[RPBE//rev-vdW-DF2] O-O bond scission in adsorbed O₂ to give 2 O* on Rh(211) precovered by 5.6 Cl nm⁻², cell cross-section 1.07 nm^2 (remark: an adsorbed state may be short-lived; the saddle is mainly another motion than the bond's breaking): activation energy (Ea) relative to the adsorbed reactant state = 0.26 eV
[optB88-vdW//rev-vdW-DF2] reaction Ir(MeCp)(chd)* → Ir(MeCp)* + chd* on Ir(211) precovered with 7.7 NH per nm², 1.82 nm² cell, chd: 1,3-cyclohexadiene (remark: the same calculation in rev-vdW-DF2 missed its lab check on clean surfaces' barriers; an adsorbate's ring lies on the surface, and has nearly left its metal; the barrier may be far too high, as the path may not begin at the reactant's lowest pose; a lower path may have been missed; DFT didn't follow the whole path): activation energy (Ea) relative to the adsorbed reactant state = 1.87 eV
[r2SCAN+rVV10//rev-vdW-DF2] reaction TiCpCl3* → TiCl3* + (Cp)* on Si-terminated C54-TiSi2(111) precovered with 7.3 CH3 per nm², cell cross-section 1.36 nm^2 (remark: the same calculation in rev-vdW-DF2 missed its lab check on clean surfaces' barriers; the surface itself rearranges; the layer rearranges into a lower form than its reference; counts from the reactant's rearranged layer; the top may be too high, as its layer is in a higher form than the reactant's; may include a further rebuilding of the surface; only an estimate, as no saddle converged): activation energy (Ea) relative to the adsorbed reactant state = 3.24 eV
[rev-vdW-DF2] reaction Mo(C₆H₆)₂* → Mo(cyclo[CCHCHCHCHCH])(C₆H₆)* + H* on Mo(321) precovered with 10.8 NH per nm², cell cross-section 1.67 nm^2 (remark: this method missed its lab check on clean surfaces' barriers; an adsorbed state may be short-lived; it may split as it lands): activation energy (Ea) relative to the adsorbed reactant state = 0.64 eV
[r2SCAN+rVV10//rev-vdW-DF2] HCOOH* dissociation to COOH* + H* on CO/Ru(101̄5) with 8.9 CO species/nm², cell cross-section 1.35 nm^2 (remark: the same calculation in rev-vdW-DF2 missed its lab check on clean surfaces' barriers; the layer rearranges into a higher form than its reference, and a lower one may exist; the barrier may be too high, as the path starts above the reactants' lowest state; the search may have missed a lower arrangement of the layer): activation energy (Ea) relative to the adsorbed reactant state = 0.50 eV, reverse activation barrier from the separately adsorbed products = 0.59 eV
[RPBE//rev-vdW-DF2] the reaction SiCl2N(CH3)2* → SiClN(CH3)2* + Cl* on Si-terminated Mo5Si3(110): activation energy (Ea) relative to the adsorbed reactant state = 0.43 eV
[r2SCAN+rVV10//rev-vdW-DF2] bond-breaking step that turns adsorbed SiCl₂CH₃ into adsorbed SiClCH₃ plus chlorine adatom on Co/Si-terminated CoSi₂(110) (remark: the same calculation in rev-vdW-DF2 missed its lab check): activation energy (Ea) relative to the adsorbed reactant state = 0.18 eV
[optB88-vdW//rev-vdW-DF2] reaction Ni(iPr-dad)* → Ni* + iPr-dad* on Al-terminated NiAl(100), iPr-dad: 1,4-diisopropyl-1,4-diazabutadiene (remark: the same calculation in rev-vdW-DF2 missed its lab check; the saddle has no imaginary mode on a rigid slab; the barrier may be too low, as DFT didn't follow the whole path; an earlier saddle may be higher): activation energy (Ea) relative to the adsorbed reactant state = 0.71 eV
[r2SCAN+rVV10//rev-vdW-DF2] SiCl₃CH₂CHCH₂* dissociation to SiCl₂CH₂CHCH₂* and Cl* on NiSi(010) with mixed Ni/Si termination (indexed with b < a < c) (remark: the same calculation in rev-vdW-DF2 missed its lab check; the saddle is mainly another motion than the bond's breaking): activation energy (Ea) relative to the adsorbed reactant state = 0.52 eV, TS energy vs. gas-phase reactant = -1.98 eV
[rev-vdW-DF2] the reaction TaCl* → Ta* + Cl* on Si-terminated TaSi2(10-12) precovered with 5.2 Cl per nm², 1.53 nm² cell (remark: this method missed its lab check on clean surfaces' barriers; the layer rearranges into a higher form than its reference, and a lower one may exist; the barrier may be too high, as the path starts above the reactants' lowest state; the saddle has no imaginary mode on a rigid slab; the surface itself rearranges; the barrier may be too low, as DFT didn't follow the whole path): activation energy (Ea) relative to the adsorbed reactant state = 3.44 eV